DFT results

DFT-r2SCAN run on Sc4AlP5 [I4/m] finished: bulk modulus K = 102 GPa
r²SCAN+rVV10 run on bismuth dioxide (BiO2) [C2/c], (110) facet (remark: may be polar) finished: E_surf = 1.3 J/m²
phonons at Γ and the response to a field (r²SCAN+U) run on CuCsO [Cmcm], temperature: 300, bands: hse06, carriers: holes, doping: 19 finished: static dielectric constant ε_s (AMSET input) = 8.9, effective polar optical phonon energy = 16 meV
ensemble Monte Carlo (on r²SCAN's valleys corrected by HSE06) run on CdI [P-3m1], bands: hse06, direction: fastest, kelvin: 300, field: 100, length: 50 finished: peak electron drift velocity = 0.52 10⁷ cm/s, electric field to reach 90% of the maximum electron drift velocity = 27 kV/cm, threshold field E_th for peak electron velocity = 37 kV/cm, percentage fall in electron velocity from its maximum on doubling the field = 21 %, electron drift velocity v_d at E = 100 kV/cm = 0.37 10⁷ cm/s, ensemble-averaged electron energy at a field strength of 100 kV/cm = 0.381 eV
DFT-r2SCAN run on Ga4Mg7Ba2Rb2F24 [Fd-3m] finished: volume = 14 Å³/atom
DFT-r2SCAN run on ordered In0.2Al0.8P(120) surface [I-4] finished: E_surf = 1.0 J/m²
DFT-r2SCAN run on SnHfAl15La15O48 [R3] finished: volume = 11 Å³/atom
DFT-r2SCAN run on RbPbF3 [R3c] finished: total magnetic moment per atom = 0.0 μB per atom
DFT-r2SCAN run on PbPdTi(001) surface [I-4c2] finished: E_surf = 1.0 J/m²
DFT-r2SCAN run on Ni3Ta2Si Laves phase(10-12) surface finished: E_surf = 2.8 J/m²
DFT-r2SCAN run on GeSi2P4 [I-42m] finished: total magnetic moment per atom = 0.0 μB per atom
r²SCAN+U run on Ca4FeAl5Si6O24(OH)2 [Pm] (remark: without LO-TO splitting) finished: highest Γ-point phonon frequency = 3511 1/cm